Simulation summary

Crystal	Case	Method	d(Zr–O) for the bond to the leaving group [Å]	Magnitude of the imaginary wavenumber [cm-1]
the fourth transition state in the aqueous cleavage of the Zr-O bond of Zr(OH)3-OZr(OH)3 (a cluster model of ZrO2) by HF2⁻	2 further explicit waters, etchant at 1 mol/L, a path on which the metal first binds the new group; at this point: Zr-O breaks	B3LYP-D4/C-PCM	3.146	97